Formula  Space group  System  Method  Result
IrRh₂Pt  No. 166  (112̄0) surface, thickness t = 5.4 Å  r²SCAN  electronic DOS in a window of about ±0.2 eV centered on the Fermi energy 1.821 states/eV per atom
Zr₅Ru  No. 12  Hf at the Zr position (13-fold site), 1/30 substitution  r2SCAN+SOC  substitution energy E_sub -0.02 eV